First-principles data

(C6H10N2)(ClO4)2 [P-1, No. 2] by r²SCAN+rVV10 → average Bader volume per C atom 10.2 Å^3, average Bader volume per H atom 3.8 Å^3, average Bader volume per O atom 16.3 Å^3, average Bader volume per N atom 12.1 Å^3, average Bader volume per Cl atom 5.3 Å^3
TaPdCu [P-6m2, No. 187] by DFT (r2SCAN) → average Bader volume per Ta atom 14.3 Å^3, average Bader volume per Pd atom 16.8 Å^3, average Bader volume per Cu atom 12.8 Å^3
ThRu3Si2 [P6/mmm, No. 191] by DFT (r2SCAN) → bulk modulus 207 GPa
CrO(SeO4) [P-1] by r²SCAN shifted to the HSE06 gap → E_onset (direct absorption, α = 10/μm) 1.15 eV, maximum theoretical PV efficiency for a 0.5-micrometer-thick absorber (direct absorption only) 31.7 %
Cu2Au2Ga [C2/c, No. 15] by DFT (r2SCAN) → ρλ along the worst axis 13.2 ×10⁻¹⁶ Ω m²
CaH4I2O10·4H2O [C2/c, No. 15] by r²SCAN+rVV10 → average Ca Bader charge 1.67 e, average H Bader charge 0.64 e, average I Bader charge 3.59 e, average O Bader charge -1.18 e
CaZr(BO3)2 [R-3, No. 148] by DFT (r2SCAN) → electron density-of-states effective mass 4.4 m0, effective density of states in the conduction band at 300 K 2.3e+20 per cm³, energy separation to the next conduction band 0.34 eV, hole effective mass m_p* 2.4 m0, density of states effective mass of holes 5.1 m0, effective density of states for holes at T = 300 K 2.9e+20 per cm³
Pd14PtCu [Amm2, No. 38] by DFT (r2SCAN) → ρλ along the worst axis 10.8 ×10⁻¹⁶ Ω m², transport spin polarization P_t 15 %